DFT-HSE06 predicts that an interstitial Ru atom in alpha-aluminum(III) oxide (R-3c) (charge 0, spin 1, about S6 symmetry, nucleus: Al with 6 O at 1.84 to 1.98 Å, 3.69 Å from the atom with the most spin, mean of 6 alike) (remark: the ground state is unsure; the isotropic part lacks core polarization) has a principal ²⁷Al hyperfine value (smallest in size) of 2.60 MHz, a principal ²⁷Al hyperfine value (middle in size) of 2.95 MHz and a principal ²⁷Al hyperfine value (largest in size) of 4.24 MHz.
r²SCAN ΔSCF on HSE06 geometries gives an O atom (bonded to 4 Zr at 2.19 to 2.36 Å; 4.5 Å from the defect's centre; 5.4 Å into the amorphous ZrO2 from the other interface) at an O vacancy (charge +2; 5.6 Å into the amorphous ZrO2 from the interface) in a stack of bilayer of a-ZrO2 on top of a-Al2O3 (remark: atoms' shifts narrowly missed their lab check; one small model of the interface; includes a wider rearrangement of the stack) a core-level O 1s binding-energy shift (relative to the mean line inside the amorphous ZrO2 without the defect) of 0.19 eV.
DFT-r2SCAN predicts that In2SeTe2 quintuple layer of α-In2Se3 type (Te-In-Te-In-Se from the top) (relaxed from a polar start, tetrahedral metal below and octahedral metal above) (remark: not checked against measurements; rough, as the gap is nearly or fully closed) has a valence band maximum relative to the vacuum above of -5.612 eV and a conduction band minimum relative to the vacuum above of -5.516 eV.
harmonic transition-state theory on r²SCAN+rVV10//rev-vdW-DF2 gives Al(CH3)2Cl* → Al(CH3)2* + Cl* on RuAl(100), Al-terminated, 6.5 CH3 nm⁻² precoverage (supercell area of 1.07 nm²) (remark: the same calculation in rev-vdW-DF2 missed its lab check on clean surfaces' barriers; the saddle has no imaginary mode on a rigid slab; the layer rearranges into a higher form than its reference, and a lower one may exist; may be too fast, as any rise to the separated fragments isn't counted) a log10 of the reaction probability per collision from the gas (300 °C, if the layer doesn't block it) of -11.4.